Task: estimate the r2SCAN result for CuGaInO4 (R3m, no. 160) (remark: doubtful: it includes the strain energy of another functional's geometry).
Answer: E_f -1.54 eV per atom

Task: estimate the PET-OMat-S (machine-learned potential) result for Hf2N5NbZr2 (R-3m, no. 166).
Answer: E_f -1.66 eV per atom

Q: What does PET-OMAD-S (machine-learned potential) give for Ge2SSeZr2 (P4mm, no. 99)?
A: The E_f is -1.20 eV per atom.

Task: estimate the PET-MAD-S 1.6 (machine-learned potential) result for ordered ZnS0.6Se0.4 (R3m, no. 160).
Answer: E_f -0.95 eV per atom